Within DFT-PBE, V3Fe3Sn2 [P-6m2, #187] (under uniaxial strain of +4.5% in the [0001] direction, other dimensions fixed) is found to have a magnetic moment of 0.78 μB/atom.

AlSbTe3 [R3m, #160] was studied in vdW-DF-C09, where its volume equals 29.2 Å³/atom.

Within DFT-PBEsol, Hf4Co7Ge6 [Im-3m, #229] ((110) plane strained biaxially by -2.4%) is found to have a volume of 13.2 Å³/atom.

Within DFT-PBEsol, PtNi5Si3 [Amm2, #38] ((001) plane strained biaxially by -1.2%) is found to have a density of 9.215 g/cm³, a mean distance to the nearest neighbour of 2.279 Å, a shortest distance from Pt to its first shell of neighbours of 2.339 Å and a strain normal to the (001) plane of 1.510 %.